With a collision-limit estimate on PBE0-D3(BJ), we obtain for the gas-phase reaction GeCl3(OiPr) → GeCl2(OiPr) + Cl (remark: not checked against measurements) a log10(k∞,max/s⁻¹) at 200 °C of -23.4, a log10(k∞,max/s⁻¹) at 300 °C of -16.3 and a log10(k∞,max/s⁻¹) at 400 °C of -11.3. With a collision-limit estimate on r2SCAN-D4//PBE0-D3(BJ), we obtain for the gas-phase reaction TeCl(OEt) → TeCl + OEt (remark: not checked against measurements; spin-orbit coupling is treated only roughly) a log10(k∞,max/s⁻¹) at 200 °C of -4.0, a log10(k∞,max/s⁻¹) at 300 °C of -0.1 and a log10(k∞,max/s⁻¹) at 400 °C of 2.7. Calculations on the gas-phase reaction BiH2(NMe2) → BiH2 + NMe2 with a collision-limit estimate on PBE0-D3(BJ) (remark: not checked against measurements) yield a log10(k∞,max/s⁻¹) at 200 °C of 1.3, a log10(k∞,max/s⁻¹) at 300 °C of 4.2 and a log10(k∞,max/s⁻¹) at 400 °C of 6.3. With a collision-limit estimate on CCSD(T)//PBE0-D3(BJ), we obtain for the gas-phase reaction TaF5(NMe3) → TaF5 + NMe3 (remark: not checked against measurements) a log10(k∞,max/s⁻¹) at 200 °C of 1.6, a log10(k∞,max/s⁻¹) at 300 °C of 4.4 and a log10(k∞,max/s⁻¹) at 400 °C of 6.4. With a collision-limit estimate on ωB97M(2)//PBE0-D3(BJ), we obtain for the gas-phase reaction BH2(OtBu) → BH2 + OtBu (remark: not checked against measurements) a log10(k∞,max/s⁻¹) at 200 °C of -46.4, a log10(k∞,max/s⁻¹) at 300 °C of -35.0 and a log10(k∞,max/s⁻¹) at 400 °C of -26.9. Calculations on the gas-phase reaction [GaH2(OH)]2 → 2 GaH2(OH) with a collision-limit estimate on r2SCAN-D4//PBE0-D3(BJ) (remark: not checked against measurements) yield a log10(k∞,max/s⁻¹) at 200 °C of -1.1, a log10(k∞,max/s⁻¹) at 300 °C of 2.3 and a log10(k∞,max/s⁻¹) at 400 °C of 4.8. Calculations on the gas-phase reaction Si(NMe2)3(O2CH) → Si(NMe2)3 + O2CH with a collision-limit estimate on ωB97M-V//PBE0-D3(BJ) (remark: not checked against measurements) yield a log10(k∞,max/s⁻¹) at 200 °C of -39.8, a log10(k∞,max/s⁻¹) at 300 °C of -29.3 and a log10(k∞,max/s⁻¹) at 400 °C of -22.0. With a collision-limit estimate on ωB97M(2)//PBE0-D3(BJ), we obtain for the gas-phase reaction MoO(OH)4 → MoO(OH)3 + OH (remark: not checked against measurements) a log10(k∞,max/s⁻¹) at 200 °C of -15.0, a log10(k∞,max/s⁻¹) at 300 °C of -9.1 and a log10(k∞,max/s⁻¹) at 400 °C of -5.0. With a collision-limit estimate on ωB97M(2)//PBE0-D3(BJ), we obtain for the gas-phase reaction [AlMe2(OEt)]2 → 2 AlMe2(OEt) (remark: not checked against measurements) a log10(k∞,max/s⁻¹) at 200 °C of -5.7, a log10(k∞,max/s⁻¹) at 300 °C of -1.1 and a log10(k∞,max/s⁻¹) at 400 °C of 2.2. Calculations on the gas-phase reaction Mo(OtBu)4 → Mo(OtBu)3 + OtBu with a collision-limit estimate on PBE0-D3(BJ) (remark: not checked against measurements; a ground state's spin is unsure) yield a log10(k∞,max/s⁻¹) at 200 °C of -12.4, a log10(k∞,max/s⁻¹) at 300 °C of -6.6 and a log10(k∞,max/s⁻¹) at 400 °C of -2.6. With a collision-limit estimate on CCSD(T)//PBE0-D3(BJ), we obtain for the gas-phase reaction LaEt3 → LaEt2 + Et (remark: not checked against measurements) a log10(k∞,max/s⁻¹) at 200 °C of -8.6, a log10(k∞,max/s⁻¹) at 300 °C of -3.6 and a log10(k∞,max/s⁻¹) at 400 °C of -0.1. Calculations on the gas-phase reaction BF3(NH3) → BF3 + NH3 with a collision-limit estimate on PBE0-D3(BJ) (remark: not checked against measurements) yield a log10(k∞,max/s⁻¹) at 200 °C of 7.9, a log10(k∞,max/s⁻¹) at 300 °C of 9.5 and a log10(k∞,max/s⁻¹) at 400 °C of 10.7.